amorphous InGaZnO4 of low density (5.24 g/cm³), H atom (neighbours Ga at 1.67 Å (which has 3 O), Zn at 1.89 Å (3 O); nearest O at 2.70 and 2.76 Å) at an O vacancy holding one H (charge +1; as H on metal; the missing O was bonded to 1 In, 2 Ga and 1 Zn; nearest metals Ga at 2.0 Å, Ga at 2.0 Å, Zn at 2.1 Å, In at 2.4 Å and Zn at 3.7 Å)
functional: DFT-r2SCAN
remark: such values missed their lab check, which had only other elements; a learned potential made the glass; the structure isn't a minimum in HSE06
²H quadrupole coupling constant C_Q: 0.062 MHz
electric-field-gradient (EFG) asymmetry η: 0.10